First-principles data

magnesium aluminium oxide spinel, interstitial Co atom (Co$_{\mathrm{i}}$); r²SCAN; distance between Co and its nearest neighbor O in the +4 charge state: 1.88 Å; distance between Co and its nearest neighbor O in the +3 charge state: 1.90 Å; distance between Co and its nearest neighbor O in the +2 charge state: 1.89 Å; distance between Co and its nearest neighbor O in the +1 charge state: 1.98 Å; distance between Co and its nearest neighbor O in the 0 charge state: 1.86 Å; distance between Co and its nearest neighbor O in the -1 charge state: 1.91 Å